Calculated properties

When Ru2MoNb3 (#65) (+1.5% (001) biaxial strain) is calculated with SOGGA, the calculated energy band gap is 0.00 eV.